Calculated properties

| compound | case | method | remark | result |
|---|---|---|---|---|
| a-GeSe2 | one NH3 molecule, single-cell bottleneck, center-to-nearest-atom distance 2.26 Å in the pristine glass, closest approach 2.66 Å between H and Se, evaluated at the transition state | r²SCAN+rVV10 | a learned potential made the glass; one of the path's saddles is unconfirmed, so the barrier may be too low; a lower path may be missing | Bader charge of the molecule 0.00 e; longest bond length in the molecule 1.020 Å; largest displacement of an atom of the glass 0.92 Å; strain energy of the glass 0.37 eV |
| densified SiO2 glass | one HF molecule, at one cell's bottleneck, in a ring of 9 Si and 9 O atoms, centred 1.9 Å from the nearest atom of the undisturbed glass, closest contact H to O 1.55 Å, at the transition state | r²SCAN+rVV10 | the glass is a bond-switching model; a lower path may be missing | Bader charge of the molecule -0.05 e; bond length in the molecule 0.963 Å; largest displacement of an atom of the glass 0.52 Å; strain energy of the glass 0.56 eV |
| a-Hf2Si2O5N2 | one N2 molecule, at rest in the lowest-energy site of one cell, centered 3.06 Å from the nearest atom of the pristine glass, shortest contact N–Hf 2.63 Å | r²SCAN+rVV10 | a learned potential made the glass | Bader charge of the molecule -0.03 e; bond length in the molecule 1.112 Å; largest displacement of an atom of the glass 0.06 Å; strain energy of the glass 0.02 eV |
| amorphous MgAl2O4 | one N2 molecule, at one cell's bottleneck, in a ring of 5 Al, 1 Mg and 6 O atoms, centred 1.71 Å from the nearest atom of the undisturbed glass, closest contact N to O 2.21 Å, at the transition state | r²SCAN+rVV10 | a learned potential made the glass; bonds of the glass change; the gas is partly an ion, which semilocal DFT favours; a lower path may be missing | Bader charge of the molecule -0.32 e; bond length in the molecule 1.123 Å; largest displacement of an atom of the glass 0.79 Å; strain energy of the glass 2.09 eV |
| amorphous Y2Si2O7 | one N2 molecule, at one cell's bottleneck, in a ring of 2 Y, 3 Si and 5 O atoms, centred 1.1 Å from the nearest atom of the undisturbed glass, closest contact N to O 2.23 Å, at the transition state | r²SCAN+rVV10 | a learned potential made the glass; bonds of the glass change; a lower path may be missing | Bader charge of the molecule -0.24 e; bond length in the molecule 1.114 Å; largest displacement of an atom of the glass 1.82 Å; strain energy of the glass 1.71 eV |
| a-ZrSiO4 | one N2 molecule, at rest in the lowest-energy site of one cell, centered 2.71 Å from the nearest atom of the pristine glass, shortest contact N–Zr 2.51 Å | r²SCAN+rVV10 | a learned potential made the glass; bonds of the glass change | Bader charge of the molecule -0.02 e; bond length in the molecule 1.110 Å; largest displacement of an atom of the glass 0.72 Å; strain energy of the glass 0.23 eV; strain energy that stays once the gas is removed 0.05 eV |